Computed values

When Y6WO12 [R-3] (at 4 GPa) is calculated with r2SCAN, the optical transition energy (median) is 9.211 eV.

When cubic Ge1 O3 Si1 [Pm-3m, No. 221] is calculated with TM, the optical transition energy (median) is 5.858 eV.

We ran HSE06+BSE on KScC2O6 [R-3] and found that its optical transition energy (median) is 9.208 eV.

When tetragonal ZnTa2O6 (zinc tantalate) [P42/mnm, No. 136] is calculated with TPSS, the optical transition energy (median) is 6.489 eV.

When SbGaO2Se [P4mm] is calculated with HSE06+BSE, the optical transition energy (median) is 4.657 eV.

We ran PBEsol on trigonal Ag1 F6 K1 Pt1 [P312, No. 149] ((0001) biaxial strain, ε = -1%) and found that its optical transition energy (median) is 6.970 eV, its strain energy E_s is 0.706 meV/atom and its average in-plane normal stress (+ tensile, − compressive) is -0.580 GPa.

We ran PBEsol on chalcopyrite copper gallium diselenide ((110) biaxial strain, ε = +0.8%) and found that its optical transition energy (median) is 2.802 eV, its strain energy E_s is 1.056 meV/atom and its average in-plane normal stress (+ tensile, − compressive) is 1.018 GPa.

We ran PBEsol on tetragonal Ge2 Hf1 O8 Ti1 [I-4, No. 82] ((001) biaxial strain, ε_∥ = +1.6%, ε_⊥ = 0) and found that its optical transition energy (median) is 6.801 eV, its strain energy E_s is 8.737 meV/atom and its average in-plane normal stress (+ tensile, − compressive) is 9.186 GPa.

We ran r2SCAN on tetragonal Ge1 Hf1 O3 [P4mm, No. 99] (remark: doubtful: two programs disagree under PBEsol) and found that its optical transition energy (median) is 6.784 eV.

When high-temperature barium metasilicate ((001) biaxial strain, ε = -2.4%) is calculated with PBEsol, the optical transition energy (median) is 10.86 eV, the strain energy E_s is 8.243 meV/atom and the average in-plane normal stress (+ tensile, − compressive) is -3.358 GPa.

We ran PBEsol on orthorhombic Cd1 Mg1 Te2 [Amm2, No. 38] ([010] axis strained uniaxially by +1%) and found that its optical transition energy (median) is 4.403 eV, its strain energy E_s is 0.205 meV/atom and its applied uniaxial stress (σ > 0 for tension) is 0.234 GPa.

We ran r2SCAN on monoclinic Cs4 Se1 Te3 [Pm, No. 6] and found that its optical transition energy (median) is 5.177 eV.

We ran PBEsol on cubic Al1 Be1 Ir1 Zr1 [F-43m, No. 216] and found that its optical transition energy (median) is 2.700 eV.

When orthorhombic Al4 Mg1 O8 Zn1 [Amm2, No. 38] is calculated with PBEsol, the optical transition energy (median) is 11.85 eV.

We ran MS0 on orthorhombic Mg3 S1 Se2 [Immm, No. 71] and found that its optical transition energy (median) is 6.825 eV.

When double perovskite strontium aluminum tantalate ([110] axis strained uniaxially by -2%) is calculated with PBEsol, the optical transition energy (median) is 9.022 eV, the strain energy E_s is 4.524 meV/atom and the applied uniaxial stress (σ > 0 for tension) is -6.021 GPa.

When hexagonal Na2 S4 Ta1 V1 [P-62m, No. 189] is calculated with HSE06 (remark: doubtful: two programs disagree under PBEsol), the optical transition energy (median) is 4.063 eV.

When orthorhombic cesium lead bromide is calculated with r2SCAN, the optical transition energy (median) is 6.380 eV.

We ran HSE06+BSE on orthorhombic Al1 Rb1 S2 [Ama2, No. 40] and found that its optical transition energy (median) is 6.787 eV.

When LaAlSe2 [Cm] (at 1.5 GPa) is calculated with GW (G0W0 from r2SCAN), the optical transition energy (median) is 4.840 eV.

We ran r2SCAN+D3(BJ) on tetragonal SO2 (sulfur dioxide) [P42/mbc, No. 135] and found that its optical transition energy (median) is 9.175 eV.

When monoclinic Mg2 O7 Ta2 [C2/m, No. 12] ([100] axis strained uniaxially by -1%) is calculated with mBJ, the optical transition energy (median) is 10.42 eV.

When rhombohedral Br1 Pb1 Sb1 Sr1 [R3m, No. 160] is calculated with HSE06+BSE, the optical transition energy (median) is 3.242 eV.

We ran mBJ on CdTiO3 [Pnma] (+1.6% uniaxial strain along [001]) and found that its optical transition energy (median) is 6.114 eV.